Computed values

A C atom (bonded to 3 H and N; one of 2 alike) of intact adsorbed SiMe3(NMe2) on adsorbate-free Pt(111) (adsorbate coverage of 0.94 per nm²) was studied in r²SCAN ΔSCF on r²SCAN+rVV10 geometries (remark: not checked against measurements), where its core-level C 1s binding-energy shift (relative to C bonded to 3 H and N in gaseous SiMe3(NMe2), after adding the adsorbate-free surface's work function) equals -0.41 eV, its initial-state part of the C 1s shift (relative to C bonded to 3 H and N in gaseous SiMe3(NMe2), after adding the adsorbate-free surface's work function) equals 1.99 eV and its final-state (screening) part of the C 1s shift (relative to C bonded to 3 H and N in gaseous SiMe3(NMe2), after adding the adsorbate-free surface's work function) equals -2.40 eV.

Within r²SCAN-D4/SMD//B3LYP-D4, Ge-O bond rupture in Ge(OH)3-OH by H2O2 that retains its O-O bond, in aqueous solution (extra explicit waters: 3, etchant: 1 M, mechanism: associative) (remark: this method missed its lab check) is found to have a Gibbs energy of the reactant complex relative to the separated reactants (25 °C) of 13.2 kJ/mol and a Gibbs energy of the third intermediate relative to the separated reactants (adduct, 25 °C) of 28.2 kJ/mol.